Computed values

crystal & space group & case & theory & remark & result \\
\hline
C$_{2}$Ge$_{2}$PbSi$_{3}$ & No. 156 & at 6 GPa & LDA & - & mean atomic volume 14.8 Å³ per atom \\
Cd2SeTe & R-3m & - & PBEsol+D3 & doubtful: it includes the strain energy of another functional's geometry & formation energy from the elements -0.35 eV per atom \\